Calculated properties

## hydroxylated monoclinic ZrO2(-111), with 4.5 bridging OH per nm², carrying the product of Ru(dmbd)(CO)3 → Ru(dmbd)(CO)2* + CO, reaction Ru(dmbd)(CO)2* + H2 → RuH(CO)2(dmbd·H)*, cell footprint 1.33 nm²
rev-vdW-DF2//r2SCAN+rVV10 results
remark: not checked against measurements; an unconfirmed saddle
barrier height measured from the adsorbed state: 1.30 eV
apparent activation energy relative to the separated reactants: 1.14 eV

## Cu(100) with 0.5 ML Cl in fourfold hollows, c(2×2), reaction Cl* + MoO2Cl2 → MoO2Cl3* (bound by one of its O in the place of that Cl), cell footprint 1.01 nm²
optB88-vdW//r2SCAN+rVV10 results
remark: r2SCAN+rVV10 missed its lab check on barriers; a higher saddle may lie on the way; the saddle may be that of another motion
barrier height measured from the adsorbed state: 0.82 eV
apparent activation energy relative to the separated reactants: 0.33 eV

## a-WO3:OH (4.1 nm⁻², W native-oxide model) after MoCl5 chemisorption, O-H* + MoCl5 → O-MoCl4* + HCl, reaction MoCl4* + H2 → MoHCl3* + HCl, cell footprint 1.46 nm²
HSE06-D3(BJ)//r2SCAN+rVV10 results
remark: not checked against measurements; one patch of a glass that a learned potential made; the precursor's own reaction is doubtful
barrier height measured from the adsorbed state: 0.96 eV
apparent activation energy relative to the separated reactants: 0.91 eV
energy change of reaction from isolated reactants to adsorbed products: 0.69 eV
overall reaction energy, separated reactants to separated products: 0.72 eV
by-product desorption energy: 0.03 eV

## bare W(110) slab, reaction C6H6N* + NH3 → aniline + NH2* at a full inhibitor layer of aniline (bound by aniline → C6H6N* + ½ H2; 2.7 per nm²), cell footprint 1.48 nm²
optB88-vdW//r2SCAN+rVV10 results
remark: r2SCAN+rVV10 missed its lab check on layers' densities and losses; includes a rearrangement of the surface
barrier height measured from the adsorbed state: 0.68 eV

## chlorinated monoclinic HfO2(-111) slab with a terminal Cl density of 2.3 nm⁻² and a bridging Cl density of 6.9 nm⁻², reaction Cl* + RuO4 → RuO4Cl* (bound by one of its O in the place of that Cl), cell footprint 1.31 nm²
r2SCAN+rVV10 results
remark: this method missed its lab check on barriers; includes the strain of a crowded layer
barrier height measured from the adsorbed state: 1.14 eV
apparent activation energy relative to the separated reactants: 0.76 eV

## AlN(0001) with 3/4 ML NH2 and 1/4 ML NH3 on the top-layer Al atoms, reaction N-H* + Si(nPr)(OMe)3 → N-Si(nPr)(OMe)2* + MeOH (Si(nPr)(OMe)3 = trimethoxy(propyl)silane), cell footprint 1.00 nm²
rev-vdW-DF2//r2SCAN+rVV10 results
remark: r2SCAN+rVV10 missed its lab check on barriers; a higher saddle may lie on the way; an unconfirmed saddle; the polar slab has an unscreened field
barrier height measured from the adsorbed state: 2.01 eV
apparent activation energy relative to the separated reactants: 1.29 eV

## a-SiO2 in the dried state (surface concentration of free OH: 1.4/nm²) with Si sites that are strained and exposed, reaction O-H* + RuCp2 → O-Ru(C5H5)* + CpH (RuCp2 = bis(cyclopentadienyl)ruthenium), cell footprint 1.45 nm²
optB88-vdW//r2SCAN+rVV10 results
remark: r2SCAN+rVV10 missed its lab check on barriers; one patch of a glass that a learned potential made; the slab has a lower form
barrier height measured from the adsorbed state: 1.77 eV
apparent activation energy relative to the separated reactants: 0.83 eV

## bare cubic TaN(100), distorted, reaction EtOH → OEt* + H* (by O-H scission, with the H going to the surface's N; EtOH = ethanol), 1.54 nm² cell
RPBE//r2SCAN+rVV10 results
remark: r2SCAN+rVV10 missed its lab check on barriers; a structure isn't fully relaxed; its electronic state is in doubt; the ideal slab's distortion is peculiar to this cell
barrier height measured from the adsorbed state: 0.30 eV
apparent activation energy relative to the separated reactants: 0.00 eV

## Si(100)-(2×1), with one H on each dimer atom, reaction Si-H* + Ru(acac)2(CO)2 → Si-Ru(acac)(CO)2* + Hacac (Ru(acac)2(CO)2 = bis(acetylacetonato)dicarbonylruthenium), 2.36 nm² cell
optB88-vdW//r2SCAN+rVV10 results
remark: r2SCAN+rVV10 missed its lab check on barriers; the saddle may be that of another motion
barrier height measured from the adsorbed state: 1.45 eV
apparent activation energy relative to the separated reactants: 0.68 eV

## TiN (100), bare, reaction [C4H9S]* + RuCpEt(CO)2 → [C4H9S]Ru(C5H5)Et(CO)* + CO (RuCpEt(CO)2 = dicarbonyl(cyclopentadienyl)(ethyl)ruthenium) at a full inhibitor layer of butanethiol (bound by BuSH → C4H9S* + ½ H2; 5.6 per nm²), cell footprint 1.78 nm²
r2SCAN+rVV10 results
remark: not checked against measurements; from a constrained structure, not a true saddle; its electronic state is in doubt; the reference layer relaxed to a lower form
barrier height measured from the adsorbed state: 5.30 eV

## bare Mo(110) slab, reaction C4H7O* + H2 → C4H8O + H* at a full inhibitor layer of butanoic acid (bound by nPrCOOH → C4H7O* + O* + ½ H2; 3.9 per nm²), cell footprint 1.54 nm²
r2SCAN+rVV10 results
remark: this method missed its lab check on layers' densities and losses; the top comes before the co-reactant splits
barrier height measured from the adsorbed state: 0.28 eV
apparent activation energy relative to the separated reactants: 0.22 eV

## bare Ru(0001) slab, reaction MeSO3H → O3SMe* + H* (by O-H scission; MeSO3H = methanesulfonic acid), cell footprint 1.01 nm²
RPBE//r2SCAN+rVV10 results
remark: r2SCAN+rVV10 missed its lab check on barriers; a lower, reacted state exists
barrier height measured from the adsorbed state: 0.16 eV

## hydroxyl-covered hexagonal La2O3(0001) (OH coverage 10.0 nm⁻²), reaction Hf(NMe2)4 → Hf(NMe2)3* + NMe2* (Hf(NMe2)4 = tetrakis(dimethylamido)hafnium), cell footprint 1.20 nm²
rev-vdW-DF2//r2SCAN+rVV10 results
remark: r2SCAN+rVV10 missed its lab check on barriers; a lower path may exist; includes a rearrangement of the surface; the slab has a lower form; the surface has many forms, and lower ones may exist
barrier height measured from the adsorbed state: 1.11 eV

## Si0.5Ge0.5(100) with Si-OH and Ge-H on every dimer, zigzagging between the two sides of the row, reaction Mo(CO)6 → Mo(CO)5* + CO, cell footprint 1.22 nm²
rev-vdW-DF2//r2SCAN+rVV10 results
remark: r2SCAN+rVV10 missed its lab check on barriers; one random arrangement of the alloy
barrier height measured from the adsorbed state: 1.23 eV
apparent activation energy relative to the separated reactants: 0.74 eV

## amorphous Si3N4 surface with 4.3 F atoms and 4.3 NH groups per nm², reaction Mo(PhEt)2 → Mo(PhEt)* + PhEt (Mo(PhEt)2 = bis(ethylbenzene)molybdenum), cell footprint 1.16 nm²
optB88-vdW//r2SCAN+rVV10 results
remark: r2SCAN+rVV10 missed its lab check on barriers; a lower path may exist; crowded by its periodic images; from a constrained structure, not a true saddle; its edge-sharing tetrahedra may be unusually reactive; one patch of a glass that a learned potential made; the slab has a lower form
barrier height measured from the adsorbed state: 1.99 eV

## bare TiSi2(001) in the C54 phase, reaction C6H6N* + H2 → aniline + H* at a full inhibitor layer of aniline (bound by aniline → C6H6N* + H*; 4.5 per nm²), cell footprint 1.57 nm²
optB88-vdW//r2SCAN+rVV10 results
remark: r2SCAN+rVV10 missed its lab check on layers' densities and losses; the slab has a lower form
barrier height measured from the adsorbed state: 1.05 eV
apparent activation energy relative to the separated reactants: 0.91 eV

## amorphous TiO2 with 4.1 OH per nm², reaction Ru(acac)2(CO)2 → RuC12H14O6* (in which its C bonds to the surface's O; Ru(acac)2(CO)2 = bis(acetylacetonato)dicarbonylruthenium), 1.46 nm² cell
HSE06-D3(BJ)//r2SCAN+rVV10 results
remark: r2SCAN+rVV10 missed its lab check on barriers; a lower, reacted state exists; one patch of a glass that a learned potential made
barrier height measured from the adsorbed state: 1.20 eV

## a-Al2O3 (7.2 OH/nm²) bearing O-Ru(C6H6)(chd·H)* formed by O-H* + Ru(C6H6)(chd) → O-Ru(C6H6)(chd·H)*, reaction Ru(C6H6)(chd·H)* + H2 → RuH(C6H6)* + chd·H2, cell footprint 1.11 nm²
HSE06-D3(BJ)//r2SCAN+rVV10 results
remark: not checked against measurements; a higher saddle may lie on the way; a lower path may exist; one patch of a glass that a learned potential made; the slab has a lower form
barrier height measured from the adsorbed state: 0.67 eV
apparent activation energy relative to the separated reactants: 0.53 eV

## hydroxylated rutile SnO2(110), with 4.7 terminal OH and 4.7 bridging OH per nm², reaction Ru(tmm)(CO)3 → Ru(tmm)(CO)2* + CO (Ru(tmm)(CO)3 = tricarbonyl(trimethylenemethane)ruthenium), cell footprint 1.29 nm²
rev-vdW-DF2//r2SCAN+rVV10 results
remark: r2SCAN+rVV10 missed its lab check on barriers; sensitive to the slab's thickness
barrier height measured from the adsorbed state: 1.62 eV
apparent activation energy relative to the separated reactants: 1.18 eV

## amorphous MoO3 surface bearing 4.1 OH groups per square nanometer, a model of the native oxide on Mo metal, reaction RuCp2 → Ru(C5H5)* + C5H5* (RuCp2 = bis(cyclopentadienyl)ruthenium), cell footprint 1.46 nm²
r2SCAN+rVV10 results
remark: this method missed its lab check on barriers; a higher saddle may lie on the way; a lower path may exist; a structure isn't fully relaxed; an electron probably moves on adsorption; one patch of a glass that a learned potential made; the adsorbed molecule is an ion; the path was followed in a higher electronic state; the saddle covers only part of the step
barrier height measured from the adsorbed state: 2.84 eV

## hydroxylated wurtzite ZnO(0001) (5.6 bridging OH/nm²), reaction O-H* + Ru(EtCp)2 → O-Ru(EtCp)* + EtCpH (Ru(EtCp)2 = bis(ethylcyclopentadienyl)ruthenium), cell footprint 1.08 nm²
r2SCAN+rVV10 results
remark: this method missed its lab check on barriers; a higher saddle may lie on the way; the polar slab has an unscreened field
barrier height measured from the adsorbed state: 1.91 eV
apparent activation energy relative to the separated reactants: 0.75 eV

## disordered RuO2 layer on Ru(0001), with 3.8 OH per nm² (a model of ruthenium's native oxide), reaction Ta(NMe2)5 → C10H29N5Ta* + H* (by C-H scission; Ta(NMe2)5 = pentakis(dimethylamido)tantalum), 1.57 nm² cell
optB88-vdW//r2SCAN+rVV10 results
remark: r2SCAN+rVV10 missed its lab check on barriers; its electronic state is in doubt; one patch of a glass that a learned potential made; other bonds change too
barrier height measured from the adsorbed state: 1.04 eV
apparent activation energy relative to the separated reactants: -1.43 eV

## amorphous Ta2O5 carrying chemisorbed O-Ru(EtCp)* (from Ru(EtCp)(NC4H4) + O-H*, pyrrole eliminated), 4.7 OH per nm², reaction Ru(EtCp)* + H2 → RuH(EtCp)* + H* (with that H on an atom that held the fragment), cell footprint 1.27 nm²
optB88-vdW//r2SCAN+rVV10 results
remark: not checked against measurements; one patch of a glass that a learned potential made; the slab has a lower form
barrier height measured from the adsorbed state: 1.27 eV
apparent activation energy relative to the separated reactants: 0.97 eV
energy change of reaction from isolated reactants to adsorbed products: 0.39 eV

## bare Pt(111), reaction C5H7O2* + H2 → Hacac + H* at a full inhibitor layer of acetylacetone (enol) (bound by Hacac → C5H7O2* + ½ H2; 2.4 per nm²), 1.67 nm² cell
optB88-vdW//r2SCAN+rVV10 results
remark: r2SCAN+rVV10 missed its lab check on layers' densities and losses; the saddle may be that of another motion
barrier height measured from the adsorbed state: 0.54 eV
apparent activation energy relative to the separated reactants: 0.44 eV
largest step barrier relative to a minimum on the path: 0.92 eV

## wurtzite CoO(0001) with 5.7 bridging OH per nm² (a model of cobalt's native oxide), carrying the product of O-H* + Mo(NtBu)2(NMe2)2 → O-Mo(NtBu)2(NMe2)* + HNMe2, reaction Mo(NtBu)2(NMe2)* + H2 → MoH(NtBu)(NHtBu)(NMe2)*, cell footprint 1.40 nm²
rev-vdW-DF2//r2SCAN+rVV10 results
remark: not checked against measurements; the reference surface relaxed to a lower form; this method nearly closes the oxide's gap
barrier height measured from the adsorbed state: 1.09 eV
apparent activation energy relative to the separated reactants: 1.03 eV
energy change of reaction from isolated reactants to adsorbed products: -0.15 eV